[r2SCAN+rVV10 with HSE06 band edges] PtSSe/MoSTe heterobilayer: electron barrier from MoSTe into PtSSe = -0.567 eV
[r2SCAN+rVV10] Hf₃AlN (001) [Cmcm] deposited on Ho (10-11) [P6₃/mmc]: ideal work of separation = 2.79 J m-2, minimum interfacial distance = 2.43 Å, ΔΦ (Hf₃AlN relative to Ho) = 0.42 eV